CaF2 (Fm-3m), (311) surface, 4.9 Å film | HSEsol | calculated band gap: 7.08 eV; vs observed: bulk CaF2 (fluorite, Fm-3m): band gap 12.2 eV (low temperature)
Ge2Sb2S2Te3 (Cm) | vdW-DF2 | calculated band gap: 0.55 eV